Calculations on an oxygen interstitial complexed with an oxygen interstitial in o-HfO2 (space group Pca2_1) (charge state +1, total spin 1/2, approximate point group C1) with DD-PBE0 on HSE06 geometries (remark: this charge is never the stable one; the electron may be partly the host's own) yield a combined contribution of all hafnium atoms to the net spin magnetisation of -0.01 electrons and a combined contribution of all oxygen atoms to the net spin magnetisation of 1.01 electrons.

Calculations on a Fe atom (in C5H5FeO3; bonded to 3 C, and to 2 O of the surface) of the adsorbed product of the step O-Fe(C5H5)* + O3 → O-Fe(C5H5O3)* (earlier: FeCp2 binds at O-H and loses Cp as CpH) on α-cristobalite SiO2(101) slab with single (Q3) silanols at a coverage of 4.9 nm⁻² (surface coverage 0.61 nm⁻²) with HSE06 ΔSCF on r²SCAN+rVV10 geometries (remark: not checked against measurements; the product may have lower forms; less sure, as electrons probably drifted into a level that the hole pulls down; about the mean of a spin-split line; less sure for a transition metal in a compound) yield a core-level Fe 2p3/2 binding-energy shift (relative to Fe bonded to 10 C in gaseous FeCp2) of 0.97 eV.